## Ti₃₆Si₅₄N₁₀ in amorphous form, structure obtained by quenching the liquid
PBEsol results
remark: a learned potential made the glass
typical distance from N to the nearest N: 2.79 Å
typical distance from N to the nearest Ti: 1.99 Å
typical distance from N to the nearest Si: 2.38 Å
typical distance from Ti to the nearest Ti: 2.90 Å
typical distance from Ti to the nearest Si: 2.53 Å
typical distance from Si to the nearest Si: 2.43 Å